Task: estimate the r2SCAN result for an antimony–gold defect pair (SbSi–AuSi) in Si (silicon) (net magnetization 1 μB (q = +1), 2 μB (q = 0)) (remark: the spin is unsure; the carrier changes its orbital on the way; such barriers missed their lab check, and real ones can be far lower).
Answer: Marcus capture barrier (electron capture at charge +1) 1.17 eV and Marcus capture barrier (hole capture at charge 0) 0.02 eV

Task: estimate the HSE06 result for a tantalum-for-hafnium substitution (TaHf) in monoclinic hafnium oxide (P21/c, No. 14) (net magnetization 0 μB (q = +1), 1 μB (q = 0)) (remark: such barriers missed their lab check, and real ones can be far lower).
Answer: Marcus capture barrier (electron capture at charge +1) 0.02 eV

Task: estimate the DD-r2SCAN result for a boron-for-silicon substitution (BSi) in β-silicon nitride (net magnetization 1 μB (q = 0), 0 μB (q = -1)) (remark: such barriers missed their lab check, and real ones can be far lower).
Answer: Marcus capture barrier (hole capture at charge -1) 0.04 eV

Task: estimate the HSE06 result for a vacancy–arsenic defect pair (VO–AsSi) in quartz (silica) (P3221, No. 154) (net magnetization 1 μB (q = +2), 0 μB (q = +1), metastable geometry for q = +2) (remark: from an extrapolated curve; such barriers missed their lab check, and real ones can be far lower).
Answer: Marcus capture barrier (hole capture at charge +1) 0.16 eV